Calculated properties

Compound, Space group, Theory, Field gradient Vzz (Ge) [×10²¹ V/m²], Field gradient's asymmetry (Ge), Quadrupole coupling size (Ge) [MHz], Highest NQR line (Ge) [MHz]
ordered LaGe0.5Si1.5, Imm2, r2SCAN meta-GGA, -9.89, 0.65, 46.9, 7.54